| crystal | symmetry | experimental value | method | result |
|---|---|---|---|---|
| H₆IrNaRb₂ | Fm-3m, cubic | - | r2SCAN+rVV10 | ρ 4.66 g/cm3; decomposition energy ΔE_d (compound minus competing phases) 23 meV atom⁻¹; cohesive energy 2.87 eV/atom |
| CoB | Cmcm | CoB (Pnma): density 7.25 g/cm³ (single crystal, 291 K, specific gravity) | PBE | ρ 7.42 g/cm3; decomposition energy ΔE_d (compound minus competing phases) 22 meV atom⁻¹; cohesive energy 6.01 eV/atom; electronic density of states at the Fermi level N(E_F) 0.35 per eV per atom |
| Fe₉O₁₆Si₃ | C2, monoclinic | - | r²SCAN | ρ 5.03 g/cm3; decomposition energy ΔE_d (compound minus competing phases) 54 meV atom⁻¹; cohesive energy 5.56 eV/atom |
| BaN₅PTh₂ | I4/mcm, tetragonal | - | r²SCAN | ρ 8.85 g/cm3; decomposition energy ΔE_d (compound minus competing phases) 8 meV atom⁻¹; cohesive energy 6.08 eV/atom |